Calculated properties

crystal & space group & case & method & remark & result \\
\hline
Nb3Te & Pm-3n & r2SCAN structure & LAK + Boltzmann transport with a constant mean free path & the same calculation in r2SCAN missed its lab check & 1/(e·abs(mean R_H)) at 295 K 1.99 ×10²² cm⁻³; Hall mobility μ_H at 295 K per nanometer of mean free path 2.35 cm²/(V s) \\
V_O in a-In-Ga-O (In:Ga = 1:2) & - & sample of 32 electron-trapping sites, Fermi energy at the conduction band edge & HSE06 (relaxed in HSE06) & a learned potential made the glass; not checked against measurements & fraction of sites with stable charge state 0 56 %; fraction of sites with stable charge state +2 44 % \\